Calculations on Be₂Li₂O₃ (space group C2/c, no. 15) with r²SCAN yield a theoretical lowest direct bandgap of 7.46 eV.

Calculations on Ni2Pd4Pt3 (space group C2/m) with r²SCAN yield an E_form of -0.1 eV per atom.

With r2SCAN+rVV10, we obtain for Ag₄HfTe₄ (space group I4̄2m, no. 121) a K/G of 3.18, a longitudinal sound velocity of 2.97 km/s, a transverse sound velocity of 1.40 km/s, an average elastic wave velocity v_m of 1.57 km/s, a Debye temperature T_D of 151 K and a κ_L,min of 0.33 W m⁻¹ K⁻¹.

With r²SCAN, we obtain for AcLiN₃Nb (space group C2/c, no. 15) an energy above the hull (EAH) of 9 meV per atom, a cohesive energy per atom of 5.59 eV per atom, a density of 7.31 g/cm3 and a DFT+SOC formation energy of -1.270 eV per atom.

Calculations on N₃Sc₄Si (space group P6₃/mmc, no. 194) with r²SCAN yield a shear modulus G of 125 GPa, a modulus of elasticity of 299 GPa, a Poisson's ratio of 0.20, a density of 3.93 g/cm3, a B of 165 GPa and a universal elastic anisotropy index of 0.00.

Calculations on CoPd₃Te₈ (space group C2/m, no. 12) with r2SCAN+rVV10 yield a g(E_F) of 0.35 per eV per atom.

With r2SCAN+rVV10, we obtain for C6H4BaN2O5 (space group P-1) a stiffness matrix element C44 of 10.7 GPa, a stiffness matrix element C55 of 8.1 GPa, a stiffness matrix element C66 of 7.7 GPa, a stiffness matrix element C14 of 1.0 GPa, a stiffness matrix element C15 of -1.1 GPa and a stiffness matrix element C16 of -0.3 GPa.

Calculations on N₃Sr₂V (space group C2/c, no. 15) with r²SCAN yield a density of 4.62 g/cm3.